Computed values

| Compound | Case | Functional | Remark | Result |
|---|---|---|---|---|
| O2 molecule at an interstitial site in amorphous InGaZnO with an In:Ga:Zn ratio of 1:3:6 | at a site next to a void, relaxing in charge state 0 to triplet O2 with one O–Zn bond of 2.32 Å and the other O not bonded to any metal, Fermi level at the CBM, relative to O2 gas | hybrid DFT (HSE06) | a learned potential made the glass; not checked against measurements, and a related check on crystals missed; without dispersion; one site in one model | E^f (q = 0) 1.10 eV; E^f (q = -1) -0.08 eV |
| Ga vacancy near the interface of Al2O3 on GaN(0001) | 0.8 Å into the GaN from interface 1, the Ga face, (0001), of GaN against Al2O3, at a site bonded to 3 N + 1 O, Fermi level at the VBM of GaN, against α-Ga | DFT (r2SCAN) | one site in one model; the defect moves or rebonds away from this site; includes a wider rearrangement of the stack; not converged with the cell's size; not checked against measurements | defect formation energy E_f for q = +4 4.13 eV; defect formation energy E_f for q = +3 3.78 eV; defect formation energy E_f for q = +2 4.73 eV; defect formation energy E_f for q = +1 6.17 eV |
| near-interface H interstitial in the m-HfO2(001)/a-SiO2 stack | 0.6 Å into the monoclinic HfO2 from interface 2, bonded to 1 O at charge +2, bonded to 1 Hf + 1 Si at charge -1, Fermi level at the VBM of monoclinic HfO2, against H2 molecules | hybrid DFT (HSE06) | one site in one model; not checked against measurements | defect formation energy E_f for q = +2 -2.63 eV |
| H atom adsorbed on Mo(110) at a Si precoverage of 10.7 nm⁻² | slab area 1.12 × 10⁻¹⁴ cm² per cell | r2SCAN+rVV10//rev-vdW-DF2 | the same calculation in rev-vdW-DF2 missed its lab check on clean surfaces | formation energy relative to H2(g) -0.62 eV; change in adsorption energy relative to the clean surface (positive = weaker binding) 0.20 eV |
| SiF2I adspecies on the Si-terminated (011) surface of IrSi (cell axes b < a < c) | - | rev-vdW-DF2 | this method missed its lab check; some starts fell apart, so it may be short-lived | formation energy relative to HF(g), SiH4(g), HI(g) and H2(g) -4.81 eV |
| CH2C(C)CCH on the Ru/Si-terminated CsCl-type RuSi(110) surface | - | RPBE//rev-vdW-DF2 | the same calculation in rev-vdW-DF2 missed its lab check | reaction energy of formation from gaseous CH4 and gaseous H2 9.12 eV |
| fluorine interstitial (F_i) in a-In-Ga-Zn-O with In:Ga:Zn = 1:3:2 | site where it relaxes to a fluoride ion in the -1 charge state, F coordinated to Ga (2.04 Å) and In (2.24 Å), Fermi level at the CBM, relative to ½F2 | HSE06 (relaxed in HSE06) | a learned potential made the glass; not checked against measurements; one site in one model | E^f (q = -1) -3.59 eV |
| dmap adsorbed on Ni/Si-terminated NiSi(111) precovered with 10.4 O per nm² | 1.16 nm² cell, dmap: 1-dimethylamino-2-propoxide | rev-vdW-DF2 | this method missed its lab check on clean surfaces; the surface itself rearranges; the layer rearranges into a lower form than its reference; the layer has a lower arrangement that the search missed; the search may have missed a lower arrangement of the layer; may include a further rebuilding of the surface | formation energy relative to CH4(g), H2O(g), NH3(g) and H2(g) 1.93 eV; change in adsorption energy relative to the clean surface (positive = weaker binding) -0.47 eV |
| C2 on the Mo/Si-terminated (110) surface of tetragonal MoSi2 | - | optB88-vdW//rev-vdW-DF2 | the same calculation in rev-vdW-DF2 missed its lab check | reaction energy of formation from gaseous CH4 and gaseous H2 3.16 eV |
| CN/Rh(111) | - | RPBE//rev-vdW-DF2 | the same calculation in rev-vdW-DF2 missed its lab check | formation energy relative to CH4(g), NH3(g) and H2(g) 2.83 eV |
| CCHC(C)CHCHCC on Ru(0001) with 3.9 preadsorbed CO per nm² | slab area 1.02 × 10⁻¹⁴ cm² per cell | rev-vdW-DF2 | this method missed its lab check on clean surfaces | reaction energy of formation from gaseous CH4 and gaseous H2 8.49 eV; change in adsorption energy relative to the clean surface (positive = weaker binding) 0.28 eV |
| Al(iPr-amd) adsorbed on Al/Ni-terminated NiAl(110) | iPr-amd: N,N'-diisopropylacetamidinate | RPBE//rev-vdW-DF2 | the same calculation in rev-vdW-DF2 missed its lab check | formation energy referenced to solid Al and gas-phase CH4, NH3 and H2 6.95 eV |
| CCHCHC/Co(0001) | - | r2SCAN+rVV10//rev-vdW-DF2 | the same calculation in rev-vdW-DF2 missed its lab check; its magnetic state may differ from rev-vdW-DF2's | reaction energy of formation from gaseous CH4 and gaseous H2 5.78 eV |
| ring-C6 adsorbed on Si-terminated CoSi2(111) | ring-C6: a ring of bare carbon atoms | r2SCAN+rVV10//rev-vdW-DF2 | the same calculation in rev-vdW-DF2 missed its lab check | reaction energy of formation from gaseous CH4 and gaseous H2 14.25 eV |
| molecular N2 at an interstitial site in a-In-Ga-O (In:Ga atomic ratio 3:1) | site: beside a void, form at q = 0: N2 molecule, metal bonds: In at 2.41 Å on the first N, none on the second N, EC − EF = 0 eV, reference: N2(g) | DFT (r2SCAN) | a learned potential made the glass; not checked against measurements; without dispersion; one site in one model | E^f (q = 0) 1.49 eV |
| molybdenum–(CH3)3CN fragment on the Si-terminated Mo3Si(110) surface | - | RPBE//rev-vdW-DF2 | the same calculation in rev-vdW-DF2 missed its lab check | formation energy referenced to solid Mo and gas-phase CH4, NH3 and H2 4.25 eV |